formula	space group	case	method	result
orthorhombic Ti₆SiN₄	Cmcm, No. 63	(130) facet	the study of adsorption in BEEF-vdW (on RPBE's structures)	BEEF-vdW ensemble standard deviation of the OH adsorption energy 0.29 eV; BEEF-vdW ensemble uncertainty in the Cl adsorption energy 0.18 eV; standard deviation of E_ads(Cl) − E_ads(OH) over the BEEF-vdW ensemble 0.15 eV
tetragonal Cu₄Be	P4/mmm, No. 123	(001) facet	the study of adsorption in BEEF-vdW (on RPBE's structures)	BEEF-vdW ensemble standard deviation of the OH adsorption energy 0.24 eV; BEEF-vdW ensemble uncertainty in the Cl adsorption energy 0.18 eV; standard deviation of E_ads(Cl) − E_ads(OH) over the BEEF-vdW ensemble 0.14 eV
orthorhombic PtAg₂	Immm, No. 71	(101) facet, slab: large	the study of adsorption in BEEF-vdW (on RPBE's structures)	BEEF-vdW ensemble standard deviation of the OH adsorption energy 0.15 eV; BEEF-vdW ensemble standard deviation of the OOH adsorption energy 0.29 eV; spread of the binding energy difference between adsorbed OH and OOH across the BEEF-vdW ensemble 0.19 eV
cubic ZnNi₆O₈	Fm3̄m, No. 225	(111) facet, slab: large	the study of adsorption in BEEF-vdW (on RPBE's structures)	BEEF-vdW ensemble standard deviation of the OH adsorption energy 0.19 eV; BEEF-vdW ensemble standard deviation of the OOH adsorption energy 0.40 eV; spread of the binding energy difference between adsorbed OH and OOH across the BEEF-vdW ensemble 0.21 eV